With DFT-r2SCAN, we obtain for spinel Co3Se4 in Fd-3m a spacing between the uppermost valence band and the next one of like spin of 0.00 eV.
With DFT-r2SCAN, we obtain for La4Mg2Y in R-3m a R(450 nm) of 64 %, a R(550 nm) of 67 %, a R(633 nm) of 68 % and a R(650 nm) of 68 %.
With r²SCAN+rVV10, we obtain for K2AuAs in Cmcm a mean Bader charge on potassium atoms of 0.75 e, a mean Bader charge on gold atoms of -0.55 e and a mean Bader charge on arsenic atoms of -0.96 e.
Calculations on Se2Ta2Te in C2/m with r²SCAN+rVV10 yield a dip position in the reflection spectrum of 390 nm and a dip reflectance of 31 %.